When Cd₂YSbO₆ (R3, No. 146) is calculated with DFT-r2SCAN, the hole effective mass mh* harmonically averaged over directions is 2.934 mₑ. When Fr₂TlGaCl₆ (Fm3̄m, No. 225) is calculated with AK13, the hole effective mass mh* harmonically averaged over directions is 0.887 mₑ. We ran DFT-r2SCAN on Na₂YScS₄ (P2/m, No. 10) and found that its hole effective mass mh* harmonically averaged over directions is 0.558 mₑ and its highest Gamma-point phonon wavenumber of the calculated cell is 309.8 cm⁻¹. We ran DFT-r2SCAN on Mg2Zn4SeTe5 (P3m1) and found that its hole effective mass mh* harmonically averaged over directions is 0.328 mₑ. When Na2SrSbF (P4/mmm) is calculated with DFT-r2SCAN (remark: doubtful: two programs disagree under PBEsol), the hole effective mass mh* harmonically averaged over directions is 0.307 mₑ. When RbTlCu₂I₄ (I222, No. 23) is calculated with DFT-r2SCAN, the hole effective mass mh* harmonically averaged over directions is 7.519 mₑ and the highest Gamma-point phonon wavenumber of the calculated cell is 258.4 cm⁻¹. When BaSrAuSb (F4̄3m, No. 216) is calculated with PBEsol+D3(BJ), the hole effective mass mh* harmonically averaged over directions is 0.208 mₑ. When Rb₂TeBr₃Cl₃ (Cm, No. 8) is calculated with DFT-PBEsol, the hole effective mass mh* harmonically averaged over directions is 1.460 mₑ, the highest Gamma-point phonon wavenumber of the calculated cell is 257.5 cm⁻¹ and the enthalpy of mixing ΔH_mix from the I4/m end members Rb₂TeBr₆ and Rb₂TeCl₆ is 4.220 meV atom⁻¹. We ran DFT-PBEsol on NaAgPtH₆ (P312, No. 149) and found that its hole effective mass mh* harmonically averaged over directions is 0.558 mₑ, its GH is 8.36 GPa, its Hill-averaged Young's modulus is 23.07 GPa, its C11 is 86.29 GPa and its C12 is 53.57 GPa. When Ag₂Bi₂SeSF₄ (Amm2, No. 38) is calculated with DFT-PBEsol, the hole effective mass mh* harmonically averaged over directions is 0.518 mₑ and the highest Gamma-point phonon wavenumber of the calculated cell is 384.3 cm⁻¹. We ran DFT-HSE06 on Pb₂CdSSe₂ (Imm2, No. 44) (remark: doubtful) and found that its hole effective mass mh* harmonically averaged over directions is 0.298 mₑ. We ran DFT (LDA) on CaMg5N2Bi2 (I4/mmm) and found that its hole effective mass mh* harmonically averaged over directions is 0.087 mₑ, its GH is 60.82 GPa, its Hill-averaged Young's modulus is 145.6 GPa, its highest Gamma-point phonon wavenumber of the calculated cell is 464.0 cm⁻¹, its Poisson's ratio from the Hill-averaged bulk and shear moduli is 0.197 and its speed of sound (longitudinal, polycrystalline) is 5.251 km/s.